Calculated properties

| formula | symmetry | method | relative energy vs. C2 ordering [meV/atom] |
|---|---|---|---|
| Nb3AsP2 | Fdd2 | LDA | 4.651 |